Q: What does r2SCAN give for Ir₂PtB₂ (I4/mmm)?
A: The average QTAIM charge of Ir is -0.31 e, the average QTAIM charge of Pt is -0.32 e and the average QTAIM charge of B is 0.47 e.

Task: estimate the r2SCAN result for HfRh₆In₅ (Cmmm).
Answer: density of states at the Fermi energy 0.30 per eV per atom

Task: estimate the r2SCAN result for Sr₂LaMg (P4mm).
Answer: average QTAIM charge of Sr 0.71 e, average QTAIM charge of La -0.15 e and average QTAIM charge of Mg -1.27 e

Q: What does r2SCAN give for NaLi₂Np₃Se₆ (C2/m)?
A: The cell volume per atom is 25.6 Å³/atom.

Task: estimate the r2SCAN+rVV10 result for C₂₈H₁₆Cu₂FeN₁₂ (P-1).
Answer: average QTAIM charge of Fe 1.41 e, average QTAIM charge of Cu 0.67 e, average QTAIM charge of C 0.41 e, average QTAIM charge of N -1.34 e and average QTAIM charge of H 0.12 e

Task: estimate the r2SCAN shifted to the HSE06 gap result for BaCaYSbO6 (F-43m).
Answer: threshold energy for direct absorption of 10 per micrometer 6.30 eV, coefficient of direct absorption for 589 nm light 0.00 per μm and ideal solar conversion efficiency of a 0.5 micron thick PV cell without phonon-assisted absorption 0.0 %

Q: What does HSE06 give for Rb₂TeF₇ (C2/c)?
A: The calculated Eg (direct) is 1.70 eV and the calculated band gap with SOC is 1.58 eV.

Q: What does HSE06 give for Cs₂Nb₃O₅Cl₇ (C2/c)?
A: The calculated Eg (direct) is 3.71 eV and the calculated band gap with SOC is 3.68 eV.